1. OH-terminated m-HfO2(-111) (terminal OH: 2.3 nm⁻², bridging OH: 2.3 nm⁻²), F atom (in C5HF6O2; bonded to C; one of 6 alike) of reacted hexafluoroacetylacetone (enol) (split into C5HF6O2 (on Hf) and H (on O)), adsorbed at a surface density of 0.76 × 10¹⁴ per cm²: r2SCAN ΔSCF on r2SCAN+rVV10 geometries (remark: not checked against measurements; other products may be lower) core-level F 1s binding-energy shift relative to F bonded to C in gaseous Hhfac, a mean over 6 such atoms -0.99 eV, initial-state part of the F 1s shift (relative to F bonded to C in gaseous Hhfac, a mean over 6 such atoms) -0.13 eV, final-state (screening) part of the F 1s shift (relative to F bonded to C in gaseous Hhfac, a mean over 6 such atoms) -0.86 eV